Calculated properties

monoclinic Na₄Pd₃PaO₈ [C2/m] was studied in r²SCAN, where its theoretical energy gap Eg in the insulating spin channel equals 1.62 eV. orthorhombic Sr₂GdO₄ [Pbam] was studied in r²SCAN, where its theoretical energy gap Eg in the insulating spin channel equals 4.69 eV. Within r²SCAN, rhombohedral Rb₂Mg₃ScF₁₂ [R3̄m] is found to have a theoretical energy gap Eg in the insulating spin channel of 7.69 eV. Within r²SCAN+rVV10, rhombohedral Cs₃CaNp₃S₈ [R3̄m] is found to have a theoretical energy gap Eg in the insulating spin channel of 2.92 eV. Within r²SCAN+U, triclinic Mn₈PoO₁₆ [P1̄] is found to have a theoretical energy gap Eg in the insulating spin channel of 1.81 eV. orthorhombic CuMnVS₄ [Imma] was studied in r²SCAN, where its theoretical energy gap Eg in the insulating spin channel equals 0.30 eV. Within r²SCAN, orthorhombic PaNp₂S₆ [Immm] is found to have a theoretical energy gap Eg in the insulating spin channel of 1.70 eV. orthorhombic Pu₂ClF₆ [Immm] was studied in r²SCAN+U, where its theoretical energy gap Eg in the insulating spin channel equals 4.04 eV. Within r²SCAN, monoclinic Ba₃LaPt₂O₉ [C2/c] is found to have a theoretical energy gap Eg in the insulating spin channel of 2.80 eV. tetragonal SrVMnP₂ [I4̄m2] was studied in r²SCAN, where its theoretical energy gap Eg in the insulating spin channel equals 0.39 eV. tetragonal Ca₃Cu₂V₃O₁₂ [I4₁/acd] was studied in r²SCAN+U, where its theoretical energy gap Eg in the insulating spin channel equals 2.69 eV. monoclinic BaCr₅Se₈ [C2/m] was studied in r²SCAN, where its theoretical energy gap Eg in the insulating spin channel equals 1.14 eV.